Calculated properties

rhombohedral Ba2BiO6Sb, (10-10) biaxial strain, ε = +1.6%
functional: DFT (PBEsol)
frequency of the lowest Γ-point optical mode (negative values denote imaginary frequencies): 47.69 1/cm

CdInSn2 (space group Fm-3m)
functional: DFT (PBE)
frequency of the lowest Γ-point optical mode (negative values denote imaginary frequencies): 53.05 1/cm

ZrMo3N4 (space group P-3m1)
functional: PET-OMAD-S (machine-learned potential)
frequency of the lowest Γ-point optical mode (negative values denote imaginary frequencies): 125.0 1/cm

B2 WMo (space group Pm-3m), +0.75% biaxial strain in the (001) plane
functional: PET-MAD-S 1.6 (machine-learned potential)
frequency of the lowest Γ-point optical mode (negative values denote imaginary frequencies): 174.0 1/cm

C15 ScAl2 (space group Fd-3m)
functional: DFT (r2SCAN)
frequency of the lowest Γ-point optical mode (negative values denote imaginary frequencies): 175.6 1/cm

As4Si2Sr3 (space group C2/c)
functional: DFT (PBEsol)
frequency of the lowest Γ-point optical mode (negative values denote imaginary frequencies): 52.17 1/cm

AgAlSSe (space group R3m), (0001) biaxial strain, ε = +1.5%
functional: DFT (PBEsol)
frequency of the lowest Γ-point optical mode (negative values denote imaginary frequencies): 45.53 1/cm

zinc silicon nitride (space group P3m1), under biaxial strain of +3.6% in the (0001) plane, other dimensions fixed
functional: DFT-LDA
frequency of the lowest Γ-point optical mode (negative values denote imaginary frequencies): 168.7 1/cm